dried amorphous SiO2, with strained, exposed Si and 1.4 free OH per nm², reaction MoOCl4 → MoOCl2* + Cl* + Cl* (in which further bonds part too, opening one of the surface's Si-O bonds), 1.45 nm² cell by r2SCAN+rVV10 (remark: this method missed its lab check on barriers; a lower path may exist; one patch of a glass that a learned potential made; the slab has a lower form) -> reaction barrier from the adsorbed state 0.02 eV, ETS relative to the separated reactants -0.85 eV
(0001) surface of β-Si₃N₄ bearing 6.0 Si-H bonds and 6.0 NH groups per square nanometer, reaction RuO4 → RuO4(H)* (in which the surface's Si-H bond parts, with what it took from the surface in brackets), slab cell with a surface area of 1.50 nm² by r2SCAN+rVV10 (remark: this method missed its lab check on barriers; an electron probably moves on adsorption; the path was followed in a higher electronic state) -> reaction barrier from the adsorbed state 0.48 eV